Calculated properties

Pd6Cu2B (Fm-3m), +3% biaxial strain in the (001) plane by OFR2 → average DOS within approximately ±0.2 eV of the Fermi level 0.535 states/eV per atom
Pt3In (I4/mmm), +0.8% uniaxial strain along [110] by r²SCAN → average DOS within approximately ±0.2 eV of the Fermi level 0.833 states/eV per atom, mean Fermi velocity ⟨v_F⟩ 3.578 10⁵ m/s, total energy per atom referenced to zero strain 0.437 meV per atom, uniaxial tensile stress (negative in compression) 1.045 GPa
Bi₅InBa₂ (I4mm, No. 107), uniaxially strained by -3.6% along [110] by HSE03+SOC → average DOS within approximately ±0.2 eV of the Fermi level 0.583 states/eV per atom
Li₂ErLaSi₂ (P-3m1, No. 164) by HSE06 → average DOS within approximately ±0.2 eV of the Fermi level 0.142 states/eV per atom, spin polarization P close to the Fermi level 13.54 %, largest on-site spin moment 3.037 μ_B